DFT results

We ran r2SCAN meta-GGA on a neutral Hf monovacancy in tetragonal intermetallic HfNbZn2 in P4/mmm (32-atom simulation cell) and found that its mean outward shift of the defect site's first shell of neighbours is -0.072 Å and its largest shift of a host atom is 0.077 Å.

We ran evGW0@PBEsol on tetragonal InGa4P2As3 in I-4m2 and found that its calculated widest gap near the Fermi level is 1.367 eV and its calculated gap between filled and empty levels is 1.367 eV.

We ran DFT (PBEsol) on a Hf substitutional on Zr (site 1 of 2) in trigonal Zr2NbMo3N6 (zirconium niobium molybdenum nitride) in P312 (1 out of 6) (remark: doubtful: two programs disagree under PBEsol) and found that its substitution energy is -0.13 eV.

We ran SevenNet-l3i5 (machine-learned potential) on the (11-20) surface of GdPtP in P-6m2 (10.3 Å film) and found that its surface energy is 1.17 J/m2.

When a (110)-oriented monoclinic intermetallic La4Pd2Sn5 surface in C2/m (d_slab = 4.3 Å) is calculated with r2SCAN+SOC, the work function is 3.58 eV.

When a (100)-oriented monoclinic intermetallic MnPt2Cu6 surface in C2/m (d_slab = 10.5 Å) is calculated with r2SCAN meta-GGA (remark: not the ground state), the density of states within about 0.2 eV of the Fermi level is 0.384 states/eV per atom, the spin polarisation near the Fermi level is -6.91 % and the largest spin moment on one atom is 3.984 μB.

Experimentally, undoped MgSe (zincblende, F-43m) has a band gap of 4.0 eV. We ran HSEsol on a Nb substitutional on Mg in rock salt magnesium selenide in Fm-3m (1 out of 16) and found that its calculated widest gap near the Fermi level is 1.241 eV, its calculated gap between filled and empty levels is 1.170 eV, its net spin moment of the cell is 3 μB and its largest spin moment on one atom is 2.039 μB.

When rhombohedral intermetallic Sc3HfAl8 in R3m is calculated with DFT (PBEsol), the density of states within about 0.4 eV of the Fermi level is 0.505 states/eV per atom.

When Cu substituting for Co in FeCo2Pt5Ni2 in P4/mmm (10% Cu) is calculated with r2SCAN meta-GGA, the density of states within about 0.4 eV of the Fermi level is 0.835 states/eV per atom, the spin polarisation near the Fermi level is -59.19 %, the net spin moment of the cell is 52.99 μB and the largest spin moment on one atom is 3.283 μB.

When tetragonal intermetallic Co2Ni in I41/amd is calculated with MEAM (force field) (remark: without LO-TO splitting), the highest zone-center phonon is 307 cm-1.

We ran DFT-LDA on rhombohedral Mg3V2O8 (magnesium orthovanadate) in R-3m and found that its formation energy is -2.99 eV/atom.

When orthorhombic Ag2CdGeSe2Te2 in Fmm2 is calculated with MACE-MPA-0+D3(BJ) (machine-learned potential), the volume is 28.8 Å³/atom.

When a slab cut parallel to the (10-10) plane of intermetallic Ti4Ir3 (approximately 13 Å thick, with Zr on the outermost Ti sites) is calculated with HSE06 hybrid DFT, the density of states within about 0.2 eV of the Fermi level is 0.454 states/eV per atom.

We ran r2SCAN meta-GGA on Cl substituting for O in PtCoO2 in R-3m (1 in 14) and found that its density of states within about 0.4 eV of the Fermi level is 0.392 states/eV per atom.

We ran DFT (PBEsol) on cubic Rb2AgNiF6 (rubidium silver nickel fluoride) in Fm-3m and found that its calculated band gap is 0.00 eV.

When the (010) facet of orthorhombic Pt6Ni5P (platinum nickel phosphide) in Immm (d_slab = 10.4 Å) is calculated with r2SCAN+rVV10 (remark: doubtful: it includes the strain energy of another functional's geometry), the surface energy is 2.56 J/m2.

We ran PET-OMat-S (machine-learned potential) on monoclinic intermetallic MnCo4Ni2 in Cm and found that its volume is 10.8 Å³/atom.

We ran HSE06 hybrid DFT on a Cu substitutional on Ta (7-fold site) in orthorhombic Ta3B4 (tantalum boride) in Immm (1 out of 15) and found that its density of states within about 0.4 eV of the Fermi level is 0.176 states/eV per atom.

When trigonal intermetallic MnRh3Ga2 in P-3m1 is calculated with BEEF-vdW, the density of states within about 0.4 eV of the Fermi level is 0.353 states/eV per atom, the spin polarisation near the Fermi level is 33.94 % and the largest spin moment on one atom is 3.658 μB.

When the (001) facet of monoclinic Sn3Se4 (tin selenide) in C2/m (d_slab = 18.6 Å) is calculated with r2SCAN+rVV10, the density of states within about 0.2 eV of the Fermi level is 0.362 states/eV per atom.

When the (100) surface of HfMoN2 in Pnma (10.9 Å film) is calculated with BLYP, the density of states within about 0.2 eV of the Fermi level is 0.367 states/eV per atom.

When tetragonal intermetallic IrRh3Co4Al8 in P4/mmm is calculated with DFT (PBEsol), the formation energy is -0.82 eV/atom.

We ran HSEsol+SOC on a slab cut parallel to the (10-10) plane of Ca3IrAl3Si2 (calcium iridium aluminum silicide) (approximately 12 Å thick, indexed in the ordered unit cell, with Ba on the outermost Ca sites) and found that its density of states within about 0.2 eV of the Fermi level is 0.410 states/eV per atom.

When an Au substitutional on Pb (3-fold site) in tetragonal Pb3O4 (red lead) in P42/mbc (1 out of 12) is calculated with r2SCAN+rVV10, the substitution energy is 4.00 eV.

We ran SevenNet-l3i5 (machine-learned potential) on a neutral H interstitial in Tl2PtCl5Br in I4mm (36-atom cell, from the pure elements) and found that its formation energy is 0.19 eV.

We ran HSE06 hybrid DFT on a neutral Sb-on-P antisite in Li2Ba2PSb in P-6m2 (24-atom cell) and found that its calculated widest gap near the Fermi level is 1.253 eV and its calculated gap between filled and empty levels is 1.253 eV.

We ran HSE06 hybrid DFT on the (010) surface of MnOF2 in P21/c (12.3 Å film) and found that its largest spin moment on one atom is 4.127 μB.

When a Te substitutional on As in orthorhombic InB3P2As2 in Amm2 (1 out of 18) is calculated with DFT (PBEsol), the density of states within about 0.4 eV of the Fermi level is 0.134 states/eV per atom.

We ran PET-MAD-S 1.6 (machine-learned potential) on orthorhombic intermetallic Y6Ru5Ag in Immm and found that its lowest optical phonon at the zone centre (negative if imaginary) is 89.26 cm⁻¹.

We ran optPBE-vdW on orthorhombic Ta4Nb2MoWCo4 in Amm2 (remark: doubtful: it includes the strain energy of another functional's geometry) and found that its formation energy is -0.17 eV/atom.

When a neutral Li interstitial in alpha-CaB2H8 in Fddd (44-atom cell, from the pure elements) is calculated with DFT (PBEsol), the formation energy is 0.59 eV.

When Bi substituting for Sb (site 1 of 2) in MnCoSb in Fm-3m (1 in 8) is calculated with HSE06 hybrid DFT, the density of states within about 0.4 eV of the Fermi level is 0.412 states/eV per atom, the spin polarisation near the Fermi level is -12.40 %, the net spin moment of the cell is 42.91 μB and the largest spin moment on one atom is 4.418 μB.